According to binary-encounter-Bethe (BEB) theory on G0W0 levels//ωB97X-D3(BJ), gaseous GeF(NH2)2 (name: diamidofluorogermanium) (remark: not checked against measurements) has a total electron-impact ionization cross section at 70 eV of 9.82 Å², a total electron-impact ionization cross section at 100 eV of 9.75 Å², a total electron-impact ionization cross section at 200 eV of 7.99 Å², a total electron-impact ionization cross section at 500 eV of 4.82 Å² and a total electron-impact ionization cross section at 1000 eV of 2.95 Å².
At the binary-encounter-Bethe (BEB) theory on G0W0 levels//ωB97X-D3(BJ) level, gaseous InH2Et (name: ethyldihydridoindium) (remark: not checked against measurements) shows a total electron-impact ionization cross section at 70 eV of 11.5 Å², a total electron-impact ionization cross section at 100 eV of 11.2 Å², a total electron-impact ionization cross section at 200 eV of 8.94 Å², a total electron-impact ionization cross section at 500 eV of 5.35 Å² and a total electron-impact ionization cross section at 1000 eV of 3.29 Å².
At the binary-encounter-Bethe (BEB) theory on G0W0 levels//ωB97X-D3(BJ) level, gaseous GeEtCl2 (name: dichloro(ethyl)germanium) (remark: not checked against measurements) shows a total electron-impact ionization cross section at 70 eV of 16.4 Å², a total electron-impact ionization cross section at 100 eV of 15.6 Å², a total electron-impact ionization cross section at 200 eV of 11.9 Å², a total electron-impact ionization cross section at 500 eV of 6.76 Å² and a total electron-impact ionization cross section at 1000 eV of 4.04 Å².
At the binary-encounter-Bethe (BEB) theory on G0W0 levels//ωB97X-D3(BJ) level, gaseous SnH2Et2 (name: diethyldihydridotin) (remark: not checked against measurements) shows a total electron-impact ionization cross section at 70 eV of 17.4 Å², a total electron-impact ionization cross section at 100 eV of 16.5 Å², a total electron-impact ionization cross section at 200 eV of 12.6 Å², a total electron-impact ionization cross section at 500 eV of 7.16 Å² and a total electron-impact ionization cross section at 1000 eV of 4.28 Å².
According to binary-encounter-Bethe (BEB) theory on G0W0 levels//ωB97X-D3(BJ), gaseous Se(NH2)2 (name: diamidoselenium) (remark: not checked against measurements) has a total electron-impact ionization cross section at 70 eV of 10.1 Å², a total electron-impact ionization cross section at 100 eV of 9.69 Å², a total electron-impact ionization cross section at 200 eV of 7.53 Å², a total electron-impact ionization cross section at 500 eV of 4.35 Å² and a total electron-impact ionization cross section at 1000 eV of 2.62 Å².
At the binary-encounter-Bethe (BEB) theory on G0W0 levels//ωB97X-D3(BJ) level, gaseous NbS2 (name: niobium disulfide) (remark: not checked against measurements) shows a total electron-impact ionization cross section at 70 eV of 14.5 Å², a total electron-impact ionization cross section at 100 eV of 13.4 Å², a total electron-impact ionization cross section at 200 eV of 9.94 Å², a total electron-impact ionization cross section at 500 eV of 5.55 Å² and a total electron-impact ionization cross section at 1000 eV of 3.30 Å².
According to binary-encounter-Bethe (BEB) theory on G0W0 levels//ωB97X-D3(BJ), gaseous WF4(OH) (name: tetrafluoro(hydroxo)tungsten) (remark: not checked against measurements) has a total electron-impact ionization cross section at 70 eV of 10.2 Å², a total electron-impact ionization cross section at 100 eV of 10.8 Å², a total electron-impact ionization cross section at 200 eV of 9.86 Å², a total electron-impact ionization cross section at 500 eV of 6.47 Å² and a total electron-impact ionization cross section at 1000 eV of 4.11 Å².
According to binary-encounter-Bethe (BEB) theory on G0W0 levels//ωB97X-D3(BJ), gaseous VOCl (name: chlorooxovanadium) (remark: not checked against measurements) has a total electron-impact ionization cross section at 70 eV of 8.90 Å², a total electron-impact ionization cross section at 100 eV of 8.82 Å², a total electron-impact ionization cross section at 200 eV of 7.28 Å², a total electron-impact ionization cross section at 500 eV of 4.44 Å² and a total electron-impact ionization cross section at 1000 eV of 2.74 Å².
According to binary-encounter-Bethe (BEB) theory on G0W0 levels//ωB97X-D3(BJ), gaseous W(NO) (name: nitrosyltungsten) (remark: not checked against measurements; a ground state's spin is unsure; spin-contaminated) has a total electron-impact ionization cross section at 70 eV of 10.7 Å², a total electron-impact ionization cross section at 100 eV of 10.3 Å², a total electron-impact ionization cross section at 200 eV of 8.20 Å², a total electron-impact ionization cross section at 500 eV of 4.86 Å² and a total electron-impact ionization cross section at 1000 eV of 2.96 Å².
According to binary-encounter-Bethe (BEB) theory on G0W0 levels//ωB97X-D3(BJ), gaseous SnH2Br (name: bromodihydridotin) (remark: not checked against measurements) has a total electron-impact ionization cross section at 70 eV of 9.59 Å², a total electron-impact ionization cross section at 100 eV of 8.73 Å², a total electron-impact ionization cross section at 200 eV of 6.30 Å², a total electron-impact ionization cross section at 500 eV of 3.43 Å² and a total electron-impact ionization cross section at 1000 eV of 2.02 Å².
At the binary-encounter-Bethe (BEB) theory on G0W0 levels//ωB97X-D3(BJ) level, gaseous WCl5(OMe2) (name: pentachloro(dimethyl ether)tungsten) (remark: not checked against measurements) shows a total electron-impact ionization cross section at 70 eV of 30.6 Å², a total electron-impact ionization cross section at 100 eV of 29.4 Å², a total electron-impact ionization cross section at 200 eV of 22.9 Å², a total electron-impact ionization cross section at 500 eV of 13.3 Å² and a total electron-impact ionization cross section at 1000 eV of 7.99 Å².
At the binary-encounter-Bethe (BEB) theory on G0W0 levels//ωB97X-D3(BJ) level, gaseous SbCl2(NiPr2) (name: dichloro(diisopropylamido)antimony) (remark: not checked against measurements) shows a total electron-impact ionization cross section at 70 eV of 31.2 Å², a total electron-impact ionization cross section at 100 eV of 29.9 Å², a total electron-impact ionization cross section at 200 eV of 23.2 Å², a total electron-impact ionization cross section at 500 eV of 13.3 Å² and a total electron-impact ionization cross section at 1000 eV of 8.01 Å².